| Formula | Space group | Case | Method | Result | lab value |
|---|---|---|---|---|---|
| LiAgS | Cmme | - | r2SCAN | mass per unit volume 4.27 g/cc; energy relative to the most stable decomposition products -9 meV atom⁻¹; cohesive energy of the solid 3.29 eV/atom | - |
| tetragonal WSrKCsO₅ | P4/nmm | - | r2SCAN | mass per unit volume 5.52 g/cc; energy relative to the most stable decomposition products 56 meV atom⁻¹; cohesive energy of the solid 5.29 eV/atom | - |
| tetragonal CdLi₂Ge | P4/nmm | - | r2SCAN | mass per unit volume 4.98 g/cc; energy relative to the most stable decomposition products 56 meV atom⁻¹; cohesive energy of the solid 2.30 eV/atom; Fermi-level density of states 0.04 per eV per atom | - |
| TmNi4B4 | P42/nmc | - | PBE | mass per unit volume 8.37 g/cc; Fermi-level density of states 0.67 per eV per atom | - |
| orthorhombic PtRuV | Cmmm | - | r2SCAN | mass per unit volume 13.77 g/cc; cohesive energy of the solid 6.00 eV/atom; Fermi-level density of states 0.55 per eV per atom | - |
| rhombohedral lead hafnium oxide | R3c | - | PBE | mass per unit volume 9.88 g/cc; energy relative to the most stable decomposition products 8 meV atom⁻¹; cohesive energy of the solid 6.25 eV/atom | - |
| rhombohedral ScEuNa₂O₄ | R-3m | - | r2SCAN | mass per unit volume 4.88 g/cc; energy relative to the most stable decomposition products 63 meV atom⁻¹; cohesive energy of the solid 5.25 eV/atom | - |
| hexagonal AlAuLu | P-62m | - | r2SCAN | mass per unit volume 11.16 g/cc; energy relative to the most stable decomposition products -82 meV atom⁻¹; cohesive energy of the solid 4.63 eV/atom; Fermi-level density of states 0.49 per eV per atom | - |
| cubic trisodium vanadate | I-43m | - | r2SCAN | mass per unit volume 3.05 g/cc; cohesive energy of the solid 4.67 eV/atom | Na3VO4 (cubic): density = 2.722 g/cm³ |
| hexagonal CrScC₂ | P6₃/mmc | ISPIN = 1 | r2SCAN | mass per unit volume 4.91 g/cc; cohesive energy of the solid 6.05 eV/atom; Fermi-level density of states 0.425 per eV per atom | - |
| RbLu2TaO6 | Cm | - | r²SCAN+rVV10 | mass per unit volume 8.95 g/cc; energy relative to the most stable decomposition products 40 meV atom⁻¹; cohesive energy of the solid 6.91 eV/atom | - |
| cubic PbHgCa₂ | Fm-3m | - | r2SCAN | mass per unit volume 7.10 g/cc; energy relative to the most stable decomposition products -65 meV atom⁻¹; cohesive energy of the solid 2.57 eV/atom; Fermi-level density of states 0.00 per eV per atom | - |